Calculated properties

[PET-OMat-S (machine-learned potential)] ordered Hf0.5Ti0.5O2 in Pmn21, under 2 GPa pressure: atomic volume = 12 Å³ per atom